DFT results

r²SCAN+rVV10 predicts that a MgO(100)/GeSe(100) stack has a work of separation of 0.462 J/m², a shortest distance across of 3.02 Å and an interface dipole of -0.343 eV.